monoclinic Hf2TiNi2Pd2As4 in Pm, 300 K; r²SCAN; cutoff frequency for 50% of the phonon heat transport 45 1/cm; cutoff frequency for 90% of the phonon heat transport 87 1/cm
ThSe2 in Pnma, at 600 K; r²SCAN+rVV10; cutoff frequency for 50% of the phonon heat transport 39 1/cm; cutoff frequency for 90% of the phonon heat transport 133 1/cm
orthorhombic LaIrO3 in Pnma, 300 K; r²SCAN; cutoff frequency for 50% of the phonon heat transport 62 1/cm; cutoff frequency for 90% of the phonon heat transport 169 1/cm
monoclinic Sr7Mn4O15 in P21/c, 600 K; r²SCAN+U; cutoff frequency for 50% of the phonon heat transport 51 1/cm; cutoff frequency for 90% of the phonon heat transport 484 1/cm
α-niobium oxide phosphate, 600 K; r²SCAN; cutoff frequency for 50% of the phonon heat transport 104 1/cm; cutoff frequency for 90% of the phonon heat transport 791 1/cm
Ca3ZnGe5O14 in P321, at 300 K; r²SCAN; cutoff frequency for 50% of the phonon heat transport 69 1/cm; cutoff frequency for 90% of the phonon heat transport 313 1/cm
K2NiF4-type calcium orthosilicate, 300 K; r²SCAN; cutoff frequency for 50% of the phonon heat transport 133 1/cm; cutoff frequency for 90% of the phonon heat transport 409 1/cm
monoclinic Cu3AsSeS3 in Cm, 300 K; r²SCAN; cutoff frequency for 50% of the phonon heat transport 35 1/cm; cutoff frequency for 90% of the phonon heat transport 70 1/cm
monoclinic Ba3Sr2CaTe6 in C2/m, 600 K; r²SCAN+rVV10; cutoff frequency for 50% of the phonon heat transport 42 1/cm; cutoff frequency for 90% of the phonon heat transport 82 1/cm
bixbyite lutetium(III) oxide, 300 K; r²SCAN; cutoff frequency for 50% of the phonon heat transport 47 1/cm; cutoff frequency for 90% of the phonon heat transport 119 1/cm
FeS2O6 in P-1, at 300 K; r²SCAN+U; cutoff frequency for 50% of the phonon heat transport 45 1/cm; cutoff frequency for 90% of the phonon heat transport 126 1/cm
tetragonal CuSbAs2 in I-42d, 300 K; r²SCAN+rVV10; cutoff frequency for 50% of the phonon heat transport 42 1/cm; cutoff frequency for 90% of the phonon heat transport 87 1/cm
CdSnSb2 in I-42d, at 600 K; r²SCAN+rVV10; cutoff frequency for 50% of the phonon heat transport 23 1/cm; cutoff frequency for 90% of the phonon heat transport 71 1/cm
orthorhombic CdBeTe2 in Pmc21, 300 K; r²SCAN+rVV10; cutoff frequency for 50% of the phonon heat transport 31 1/cm; cutoff frequency for 90% of the phonon heat transport 86 1/cm
trigonal SrCrAsO6 in P312, 300 K; r²SCAN+U; cutoff frequency for 50% of the phonon heat transport 65 1/cm; cutoff frequency for 90% of the phonon heat transport 187 1/cm
orthorhombic CuPtGaO4 in Imma, 300 K; r²SCAN; cutoff frequency for 50% of the phonon heat transport 53 1/cm; cutoff frequency for 90% of the phonon heat transport 181 1/cm
CoIn2SnO6 in R3, at 300 K; r²SCAN+U; cutoff frequency for 50% of the phonon heat transport 60 1/cm; cutoff frequency for 90% of the phonon heat transport 148 1/cm
monoclinic La2ScRhO6 in P21/c, 600 K; r²SCAN; cutoff frequency for 50% of the phonon heat transport 49 1/cm; cutoff frequency for 90% of the phonon heat transport 163 1/cm
zinc blende indium monophosphide in F-43m, 600 K; r²SCAN+rVV10; cutoff frequency for 50% of the phonon heat transport 49 1/cm; cutoff frequency for 90% of the phonon heat transport 93 1/cm
rhombohedral MgMnIn4Se8 in R3m, 300 K; r²SCAN+rVV10; cutoff frequency for 50% of the phonon heat transport 24 1/cm; cutoff frequency for 90% of the phonon heat transport 70 1/cm
cubic Co3MnSe4 in P-43m, 300 K; r²SCAN; cutoff frequency for 50% of the phonon heat transport 38 1/cm; cutoff frequency for 90% of the phonon heat transport 107 1/cm
monoclinic tantalum trisulphide (TaS3) in P21/m, 600 K; r²SCAN+rVV10; cutoff frequency for 50% of the phonon heat transport 35 1/cm; cutoff frequency for 90% of the phonon heat transport 127 1/cm
tetragonal ordered ZnTe0.2Se0.8 in I-4m2, 300 K; r²SCAN; cutoff frequency for 50% of the phonon heat transport 41 1/cm; cutoff frequency for 90% of the phonon heat transport 96 1/cm
β-zirconium chloronitride, 300 K; r²SCAN+rVV10; cutoff frequency for 50% of the phonon heat transport 87 1/cm; cutoff frequency for 90% of the phonon heat transport 199 1/cm
LaInO3 in P21/m, at 600 K; r²SCAN; cutoff frequency for 50% of the phonon heat transport 52 1/cm; cutoff frequency for 90% of the phonon heat transport 170 1/cm
KGdTe2 in R-3m, at 300 K; r²SCAN+rVV10; cutoff frequency for 50% of the phonon heat transport 51 1/cm; cutoff frequency for 90% of the phonon heat transport 106 1/cm
Pr3Si2O7Cl3 in P21, at 600 K; r²SCAN; cutoff frequency for 50% of the phonon heat transport 43 1/cm; cutoff frequency for 90% of the phonon heat transport 290 1/cm
HgAl2S4 in I-4, at 600 K; r²SCAN; cutoff frequency for 50% of the phonon heat transport 32 1/cm; cutoff frequency for 90% of the phonon heat transport 151 1/cm
hexagonal CoRu7 in P-6m2, 600 K; r²SCAN; cutoff frequency for 50% of the phonon heat transport 148 1/cm; cutoff frequency for 90% of the phonon heat transport 207 1/cm
monoclinic hafnium dioxide in P21/c, 300 K; r²SCAN; cutoff frequency for 50% of the phonon heat transport 78 1/cm; cutoff frequency for 90% of the phonon heat transport 235 1/cm
D022 VAl3 in I4/mmm, at 600 K; r²SCAN; cutoff frequency for 50% of the phonon heat transport 213 1/cm; cutoff frequency for 90% of the phonon heat transport 316 1/cm
orthorhombic MgPd2PtO6 in Cmmm, 600 K; r²SCAN; cutoff frequency for 50% of the phonon heat transport 72 1/cm; cutoff frequency for 90% of the phonon heat transport 264 1/cm